{"compound": "m-zirconia", "system": "N(O)–Cl(O), charge -1, spin 1/2, on the O site with 4 Zr at a mean 2.21 Å and the O site with 3 Zr at a mean 2.09 Å, about C1 symmetry, nucleus: Cl with 3 Zr at 2.42 to 2.63 Å, 2 O at 2.63 to 2.69 Å and 1 N at 2.70 Å, part of the defect, 2.42 Å from the atom with the most spin", "method": "DFT-HSE06", "remark": "the isotropic part lacks core polarization; in a test radical the isotropic part was over 25% off the all-electron value", "³⁵Cl isotropic hyperfine coupling constant [MHz]": -3.12, "b(³⁵Cl) (with A∥ = a + 2b) [MHz]": -0.39}
{"compound": "4H-silicon carbide", "space_group": "P63mc, No. 186", "system": "Cl(C)–B(Si), 4H polytype, charge -1, spin 1/2, on the hexagonal site of C and the quasi-cubic site of Si, about C1 symmetry, nucleus: Cl with 2 Si at 2.14 to 2.44 Å and 1 B at 2.31 Å, part of the defect, 2.44 Å from the atom with the most spin", "method": "DD-PBE0 on HSE06 geometries", "remark": "the isotropic part lacks core polarization", "³⁵Cl isotropic hyperfine coupling constant [MHz]": 42.1, "b(³⁵Cl) (with A∥ = a + 2b) [MHz]": 2.87}